Computed values

At the DFT (r2SCAN) level, Sc5In3C4S4 (Cm) shows an average distance d_avg from Sc to the 6 nearest atoms of 2.520 angstrom and an average distance d_avg from In to the 6 nearest atoms of 2.546 angstrom. At the DFT (r2SCAN) level, TiScAs2 (No. 12) shows an average distance d_avg from Sc to the 6 nearest atoms of 2.687 angstrom and an average distance d_avg from Ti to the 6 nearest atoms of 2.651 angstrom. According to DFT (r2SCAN), Ti7ScAs8 (No. 8) has an average distance d_avg from Sc to the 6 nearest atoms of 2.669 angstrom and an average distance d_avg from Ti to the 6 nearest atoms of 2.598 angstrom.